Computed values

formula; symmetry; system; functional; remark; result
added helium atom in amorphous Ti₃₇Al₂₇C₃₆; -; in one cell, at the highest saddle of the easiest endless path, with nearby atoms Al 2.14, Al 2.15, Al 2.20, C 2.24, C 2.35, Ti 2.51, Ti 2.53, Ti 2.95, Ti 3.17, Ti 3.20 Å away, without zero-point energy; PBEsol on rescaled r²SCAN geometries; "not checked against measurements; a cell of the glass isn't fully settled; the settled glass's own saddles weren't calculated, which makes the barrier unsure; for H in metallic glasses such barriers are mostly above the measured ones; a learned potential made the glass"; activation energy of permeation (per atom, from He gas) 2.56 eV
amorphous In-Ga-Zn-O (In:Ga:Zn = 4:2:3); -; "In atom (bonded to 5 O; 2.58 Å from the defect) at an O vacancy with one H 2.2 Å away (charge -1; as H on metal; the missing O was bonded to 1 In, 1 Ga and 2 Zn; the metals nearest to the vacant site are Zn at 1.4 Å, Ga at 1.5 Å, Zn at 2.0 Å, In at 2.4 Å and Zn at 3.4 Å)"; r2SCAN meta-GGA; "not checked against measurements; a learned potential made the glass; it may ionize in a larger cell; metals trap two of the electrons, and in HSE06 such forms are almost never as stable as charge +1; without the cell's charged background, about 0.2 eV higher per unit of positive charge; with the core hole its sign may differ"; "initial-state In 1s binding-energy shift (relative to its element's mean in the defect-free film) 0.04 eV; initial-state In 1s binding-energy shift (relative to the same atom without the defect) -0.08 eV"
gaseous ZrCl4(thf); -; name: tetrachloro(tetrahydrofuran)zirconium; G0W0@ωB97X-D3(BJ)//ωB97X-D3(BJ); not checked against measurements; "binding energy of occupied level 1 (counted from the highest, with levels of like energy grouped) 11.0 eV; binding energy of occupied level 2 (counted from the highest, with levels of like energy grouped) 11.4 eV; binding energy of occupied level 3 (counted from the highest, with levels of like energy grouped) 11.5 eV; binding energy of occupied level 4 (counted from the highest, with levels of like energy grouped) 11.6 eV; binding energy of occupied level 5 (counted from the highest, with levels of like energy grouped) 11.9 eV; binding energy of occupied level 6 (counted from the highest, with levels of like energy grouped) 12.3 eV"
gas-phase dissociation Y(NEtMe)2(OH)⁻ → Y(NEtMe)2⁻ + OH; -; -; ωB97M-V//ωB97X-D3(BJ); not checked against measurements; dissociation energy at 0 K 5.01 eV
amorphous CaMgSi2O6; -; reaction Si-O + NH3 → Si-NH2 + H-O of one molecule with one Si-O bond, at one 1.6 Å bond picked as typical, with the attacked Si bonded to 4 O, and the leaving O to 1 Si, 1 Mg and 1 Ca at angles of 118° and 144° to the bond; r²SCAN+rVV10; "barely checked against measurements; a learned potential made the glass; other bonds change too; probably about 0.2 eV too low, to judge by coupled cluster on molecules; the search is unsure in glasses with a metal; leaves out any barrier to the bond's final parting"; transition-state energy (relative to the free gas and the empty glass) 1.99 eV
amorphous indium gallium oxide with an atomic In:Ga ratio of 1:1; -; "O atom (bonded to 2 In and 1 Ga; 3.57 Å from the defect) at an O vacancy (charge +2; the missing O was bonded to 3 In and 1 Ga; nearest metals In at 2.0 Å, In at 2.1 Å, Ga at 2.3 Å, In at 2.5 Å and Ga at 3.3 Å)"; r2SCAN meta-GGA; "such values missed their lab check; a learned potential made the glass; the sign means little, as η is near 1"; "quadrupole coupling C_Q of ¹⁷O 4.10 MHz; field-gradient asymmetry η 0.94"
Ir(hfac)(CO)₂* → Ir(CF₃C(O)CC(CF₃)O)(CO)₂* + H* on Ir(111) + 6.2 CH₃/nm²; -; 1.61 nm² cell, hfac: hexafluoroacetylacetonate; harmonic transition-state theory on RPBE//rev-vdW-DF2; "the barrier may be too high, as the path starts above the reactants' lowest state; may be too fast, as any rise to the separated fragments isn't counted"; log10 of the reaction probability per collision from the gas (300 °C, if the layer doesn't block it) -50.1
O vacancy near the interface of the (001) face of monoclinic HfO₂ on amorphous SiO₂; -; 0.5 Å into the monoclinic HfO2 from interface 2, total charge +2, reaction: H in the O vacancy + H on a nearby anion → the vacancy + H2; HISS; "one path at one site in one model; an end point may not be fully relaxed; more than one step, with one saddle converged; the path dips below its start; not checked against measurements"; forward barrier 0.32 eV
amorphous SiO2 on amorphous InGaZnO4 (model 2); -; "O atom (bonded to 1 Zn at 1.90 Å, 1 Mg at 1.96 Å and 1 In at 2.07 Å; bonded to the added Mg; 2.1 Å into the amorphous InGaZnO4 from the interface) at Mg on Ga's site with added H (charge 0; 3.3 Å into the amorphous InGaZnO4 from the interface) in a stack"; PBEsol ΔSCF on HSE06 geometries; "atoms' shifts narrowly missed their lab check; one small model of the interface"; "core-level O 1s binding-energy shift (relative to the mean line inside the amorphous InGaZnO4 without the defect) -0.53 eV; initial-state part of the O 1s shift (relative to the mean line inside the amorphous InGaZnO4 without the defect) -0.72 eV; final-state (screening) part of the O 1s shift (relative to the mean line inside the amorphous InGaZnO4 without the defect) 0.19 eV"
monoclinic HfO2; P21/c; Sr on Hf's site next to interstitial Cu, charge +2, spin 1/2, about C1 symmetry; PBEsol on HSE06 geometries; -; "net spin on all the Cu atoms 0.00 electrons; net spin on all the Hf atoms -0.02 electrons; net spin on all the O atoms 1.00 electrons; net spin on all the Sr atoms 0.02 electrons"
amorphous In-Ga-Zn oxide (In:Ga:Zn = 1:3:2); -; "Zn atom (bonded to 4 O; 3.79 Å from the defect) at an O vacancy (charge +2; the missing O was bonded to 1 In, 1 Ga and 2 Zn; nearest metals Ga at 2.0 Å, Zn at 2.1 Å, Zn at 2.5 Å, In at 2.7 Å and Ga at 3.5 Å)"; HSE06 on r²SCAN geometries; "such values missed their lab check; a learned potential made the glass; includes a lasting rearrangement of the glass"; quadrupole coupling C_Q of ⁶⁷Zn 20.7 MHz
Si; -; Au_{Si}-Mnᵢ pair, charge +1, spin 3/2, about C3v symmetry, nucleus: Au with 4 Si at 2.34 to 2.50 Å and 1 Mn at 2.57 Å, part of the defect, 2.57 Å from the atom with the most spin; HSE06 hybrid DFT; "may be spin-contaminated; sensitive to the k-mesh"; "net spin on the atom (in its Voronoi cell) -0.259 electrons; net s spin on the atom (in its PAW sphere) 0.005 electrons; net p spin on the atom (in its PAW sphere) -0.114 electrons; net d spin on the atom (in its PAW sphere) -0.072 electrons"
clean Ru(0001); -; band of the symmetric Ru-N stretch of NH2 bonded to two Ru (one mode per cell) at the reacting site before the step NH2* → NH* + H* (earlier: NH2 is adsorbed alone), supercell cross-section 1.0 nm²; rev-vdW-DF2; not checked against measurements; infrared intensity (per cell, field normal to the surface) 0.4 km/mol
TiCpCl3 adsorbed on Si-terminated C54-TiSi2(111) precovered with 3.7 N(CH3)2 per nm²; -; 1.36 nm² cell; rev-vdW-DF2; this method missed its lab check on clean surfaces; "adsorption energy (negative if bound) -0.63 eV; change in adsorption energy from the clean surface (positive if weaker) -0.04 eV"
gaseous SiH(NsBu2); -; name: (di-sec-butylamido)hydridosilicon; G0W0@ωB97X-D3(BJ)//ωB97X-D3(BJ); -; "binding energy of occupied level 7 (counted from the highest, with levels of like energy grouped) 13.3 eV; binding energy of occupied level 8 (counted from the highest, with levels of like energy grouped) 13.8 eV; binding energy of occupied level 9 (counted from the highest, with levels of like energy grouped) 14.3 eV; binding energy of occupied level 10 (counted from the highest, with levels of like energy grouped) 14.8 eV; binding energy of occupied level 11 (counted from the highest, with levels of like energy grouped) 15.5 eV; binding energy of occupied level 12 (counted from the highest, with levels of like energy grouped) 16.0 eV"
amorphous indium zinc oxide with an atomic In:Zn ratio of 1:1; -; "O atom (bonded to 3 In and 1 Zn; 2.80 Å from the defect) at interstitial H (charge -1; as a hydroxyl; nearest metals Zn at 2.5 Å, Zn at 2.6 Å, Zn at 2.7 Å, In at 2.9 Å and Zn at 3.2 Å)"; r2SCAN meta-GGA; "such values missed their lab check; a learned potential made the glass; it may ionize in a larger cell; metals trap two of the electrons, and in HSE06 such forms are almost never as stable as charge +1"; "quadrupole coupling C_Q of ¹⁷O 2.72 MHz; field-gradient asymmetry η 0.83"
rock-salt ZrN; -; Ag_{Zr}-V_{Zr} pair, at the energy minimum of the migration path; RPBE; "a rival form or path lies close; not checked against measurements"; "lowest principal value of the elastic dipole (positive if it expands the crystal) -4.6 eV; middle principal value of the elastic dipole (positive if it expands the crystal) 1.1 eV; highest principal value of the elastic dipole (positive if it expands the crystal) 1.1 eV"
interstitial O near the a-Al₂O₃/a-InGa₃Zn₂O₈ interface; -; 0.8 Å into the amorphous InGa3Zn2O8 from interface 1, bonded to 1 O + 1 Zn at charge +1, bonded to 1 Al + 1 Ga + 1 Zn at charge -2, Fermi level at the VBM of amorphous InGa3Zn2O8, against O2 molecules; HISS; "one site in one model; includes a wider rearrangement of the stack; the defect moves or rebonds away from this site; not converged with the cell's size; its depth differs with its charge; not checked against measurements"; formation energy (charge -2) 6.25 eV
Ta; P4₂/mnm; one boron atom captured by a single vacancy, lowest-energy Ta site, B coordinated by 10 Ta; r2SCAN meta-GGA; -; "Bader charge of B -1.27 e; Bader volume of B 14.6 Å³"
amorphous In-Zn oxide (In:Zn = 1:2); -; "Zn atom (neighbours O at 1.94, 1.98 and 1.99 Å; H at 1.67 Å; nearest metal Zn at 2.98 Å; 1.67 Å from the defect) at an O vacancy holding one H (charge -1; as H on metal; the missing O was bonded to 3 In and 1 Zn; nearest metals In at 2.2 Å, In at 2.2 Å, Zn at 2.3 Å, In at 2.3 Å and In at 3.1 Å)"; HSE06 ΔSCF on r²SCAN geometries; "not checked against measurements; a learned potential made the glass; it may ionize in a larger cell; metals trap two of the electrons, and in HSE06 such forms are almost never as stable as charge +1; without the cell's charged background, about 0.2 eV higher per unit of positive charge"; core-level Zn 2p binding-energy shift (relative to its element's mean in the defect-free film) -0.08 eV
amorphous gallium zinc oxide with an atomic Ga:Zn ratio of 2:1; -; "Zn atom (with a share of the trapped electrons; neighbours O at 1.90, 1.97 and 2.03 Å; nearest metal Ga at 2.46 Å; 1.51 Å from the defect) at an O vacancy (charge 0; the missing O was bonded to 2 Ga and 1 Zn; nearest metals Zn at 1.5 Å, Ga at 1.6 Å, Ga at 1.8 Å, Ga at 3.1 Å and Ga at 3.3 Å)"; r2SCAN meta-GGA; "such values missed their lab check; a learned potential made the glass; the sign means little, as η is near 1"; "quadrupole coupling C_Q of ⁶⁷Zn 15.4 MHz; field-gradient asymmetry η 0.93"
GaN; -; Sr_{Ga}, charge +1, spin 1, about Cs symmetry, nucleus: N with 3 Ga at 1.96 to 1.99 Å and 1 Sr at 2.34 Å, with the most spin, mean of 2 alike; r²SCAN on HSE06 geometries; in a test radical the isotropic part was over 25% off the all-electron value; "isotropic ¹⁴N hyperfine coupling a 23.9 MHz; axial ¹⁴N hyperfine coupling b (A∥ = a + 2b) 16.6 MHz"
CuInP2S6-type monolayer of AgBiP2Se6 at the transition state of uniform polarization reversal; -; the polar form is taken with its dipole pointing up, doped by two symmetric gates, carriers at 300 K, atoms held fixed; DFT-LDA; not checked against measurements; "electronic free energy relative to its polar form with 10×10¹³ holes per cm² 1.9 meV per 10-atom cell; electronic free energy relative to its polar form with 3×10¹³ holes per cm² 50.55 meV per 10-atom cell; electronic free energy relative to its polar form with 1×10¹³ holes per cm² 63.69 meV per 10-atom cell; electronic free energy relative to its polar form with no carriers 70.14 meV per 10-atom cell; electronic free energy relative to its polar form with 1×10¹³ electrons per cm² 70.49 meV per 10-atom cell; electronic free energy relative to its polar form with 3×10¹³ electrons per cm² 69.41 meV per 10-atom cell"
bare amorphous Al2O3; -; ligand transfer O* + Hacnac → O-H* + acnac* (acnac = 4-iminopent-2-en-2-olate), which hands acnac to a top Al atom (originally bonded to 3 O), 1.11 nm² cell; r²SCAN+rVV10; one patch of a glass that a learned potential made; "zero-point correction to the activation barrier (from the adsorbed state) -0.14 eV; zero-point correction to the transition-state energy (relative to the separated reactants) -0.08 eV; zero-point correction to the adsorption energy before reaction 0.05 eV; zero-point correction to the reaction energy (from the separated reactants to the product) 0.04 eV"